DFT results

Calculations on Au₄CaSr₃Sb₄ (Fmm2) with r²SCAN (remark: doubtful: the cell and its end members may not have kept one structure) yield an energy of mixing from SrAuSb and CaAuSb in the P-6m2 structure of 4.945 meV/atom.